We ran PET-MAD-S 1.6 (machine-learned potential) on the (100) surface of Fr2AgAuCl6 [I4/mmm] (14.5 Å film) and found that its E$_{surf}$ is 0.26 J/m2.
We ran rev-vdW-DF2 on a substitutional Cu impurity at the Pd site (13-fold site) in Pd$_{3}$B [Pnma] (substituted fraction x = 1/24) and found that its DOS within ~0.4 eV of E$_{F}$ is 0.387 states/eV per atom.
We ran DFT-LDA on a substitutional Sn impurity at the Si site in Cu$_{2}$HgSiSe$_{4}$ [Pmn2$_{1}$] (substituted fraction x = 1/4) and found that its calculated E$_{LUMO}$ − E$_{HOMO}$ is 0.018 eV.
We ran HISS on MnCo$_{4}$(101) [I4/m] (film 8.7 angstroms in thickness) (remark: doubtful: it includes the strain energy of another functional's geometry) and found that its E$_{surf}$ is 1.97 J/m2.
When Cs$_{2}$TlSb(010) [P2$_{1}$/m] (film 4.7 angstroms in thickness) is calculated with r2SCAN meta-GGA, the VBM depth below vacuum is 2.81 eV.
We ran MS0 on CaGeSeO$_{6}$ [P312] and found that its calculated lowest direct band-gap energy E$_{dir}$ is 3.967 eV.
We ran r2SCAN+rVV10 on Ti substituting for Sb (site 1 of 2) in GeSb2Te4 [R3m] (1 in 8) and found that its cell parameter a is 4.206 Å, its unit-cell edge length c is 42.76 Å, its average distance from the impurity site to the 6 nearest atoms is 2.870 Å and its volume change per atom is -1.062 %.
When CaZn$_{2}$GaAl [I$\bar{4}$m2] is calculated with EV93, the DOS within ~0.2 eV of E$_{F}$ is 0.337 states/eV per atom.